## non-crystalline InGaZnO4, O atom (neighbours Ga at 1.80 Å (which has 4 O), Zn at 1.92 Å (4 O), Zn at 1.98 Å (5 O)), melt-quench model no. 8, without defects, 1 eV smearing, energy calibration from the experimental ZnO peak position
LAK with a full core hole on r²SCAN geometries results
remark: such values missed their lab check; a learned potential made the glass
onset of the O K-edge absorption (where the cross-section reaches 0.25 Mb): 531.86 eV
centroid of the O K-edge absorption (over 528 to 548 eV): 538.80 eV
peak energy of the O K-edge absorption (1st of 2 peaks): 534.2 eV
peak energy of the O K-edge absorption (2nd of 2 peaks): 542.0 eV

## amorphous InGaO_x (In/Ga = 3/1), O atom (neighbours Ga at 1.85 Å (which has 4 O), In at 2.19 Å (5 O), In at 2.21 Å (6 O), In at 2.34 Å (5 O)), melt-quench model no. 3, without defects, 1 eV smearing, energy calibration from the experimental ZnO peak position
r²SCAN with a full core hole results
remark: such values missed their lab check; a learned potential made the glass
onset of the O K-edge absorption (where the cross-section reaches 0.25 Mb): 532.13 eV
centroid of the O K-edge absorption (over 528 to 548 eV): 538.35 eV
peak energy of the O K-edge absorption (1st of 3 peaks): 533.9 eV
peak energy of the O K-edge absorption (2nd of 3 peaks): 537.0 eV
peak energy of the O K-edge absorption (3rd of 3 peaks): 538.6 eV

## amorphous In-Ga oxide (In:Ga = 1:1), O atom (neighbours Ga at 1.84 Å (which has 4 O), Ga at 1.84 Å (4 O), In at 2.08 Å (5 O)), defect-free, quenched sample 4, 1 eV broadening, energy scale calibrated to ZnO's measured peak
r²SCAN with a full core hole results
remark: such values missed their lab check; a learned potential made the glass
onset of the O K-edge absorption (where the cross-section reaches 0.25 Mb): 532.86 eV
centroid of the O K-edge absorption (over 528 to 548 eV): 538.66 eV
peak energy of the O K-edge absorption (1st of 2 peaks): 534.8 eV
peak energy of the O K-edge absorption (2nd of 2 peaks): 540.1 eV

## amorphous In-Ga-Zn oxide (In:Ga:Zn = 1:2:1), O atom (neighbours Zn at 1.87 Å (which has 3 O), Ga at 1.88 Å (5 O), Zn at 2.09 Å (4 O), In at 2.36 Å (6 O); 2.41 Å from the defect) at an O vacancy (charge +2; the missing O was bonded to 1 Ga and 3 Zn; nearest metals Zn at 2.2 Å, Zn at 2.4 Å, Ga at 2.7 Å, Zn at 2.9 Å and In at 3.5 Å), 1 eV broadening, energy scale calibrated to ZnO's measured peak
r²SCAN with a full core hole results
remark: such values missed their lab check; a learned potential made the glass
onset of the O K-edge absorption (where the cross-section reaches 0.25 Mb): 532.41 eV
centroid of the O K-edge absorption (over 528 to 548 eV): 538.84 eV
peak energy of the O K-edge absorption (1st of 3 peaks): 535.5 eV
peak energy of the O K-edge absorption (2nd of 3 peaks): 539.4 eV
peak energy of the O K-edge absorption (3rd of 3 peaks): 543.5 eV